First-principles data

Formula, Symmetry, Theory, Volume [Å³/atom]
ordered Mg0.25Zn0.25Hg0.5S0.25Te0.75, Pm, MACE-MPA-0 (machine-learned potential), 32.0
ScAsO4 (scandium arsenate), Cmcm, GAM, 13.4
Pt5Cu2Ga, Pbam, GGA-PBEsol, 14.0
ordered Sc2Se1.5Te0.25S1.25, P2/m, r2SCAN+D3(BJ), 23.4
Te2O3ClF, P1, HSE06+D3, 18.6
NiAuSn6, R-3, r²SCAN, 24.0
SrSc2S3O, Cmc21, r²SCAN, 19.6
ordered Ta0.5Nb0.5CoP, Pmn2_1, r²SCAN, 12.5